First-principles data

Sc2WO6 [P4_2/mnm, no. 136]
functional: r²SCAN
mean atomic volume: 11.7 Å³/atom

SrAl4O7 (111) [C2/c, no. 15]
functional: r²SCAN
E_surf: 1.28 J/m^2